First-principles data

| crystal | symmetry | theory | calculated minimum direct band gap [eV] |
|---|---|---|---|
| CsFe(CN)3 | Fm-3m | HSE06 | 5.10 |